DFT results

formula	symmetry	method	result
Sr2YPd9	R-3m	r2SCAN meta-GGA	nearest neighbours (Pd–Pd) 2.68 Å; nearest neighbours (Y–Pd) 3.09 Å; nearest neighbours (Sr–Pd) 3.12 Å
trigonal Al₈La₃Sr	P3m1, No. 156	r2SCAN meta-GGA	nearest neighbours (Al–Al) 2.82 Å; nearest neighbours (La–Al) 3.32 Å; nearest neighbours (Sr–Al) 3.38 Å